Simulation summary

[r2SCAN meta-GGA] Na2CdSi2S6 (space group Cc): calculated smallest direct band-gap energy E_g,dir = 3.54 eV
[r2SCAN+rVV10] C15H11BrO2S (space group P-1): calculated smallest direct band-gap energy E_g,dir = 2.92 eV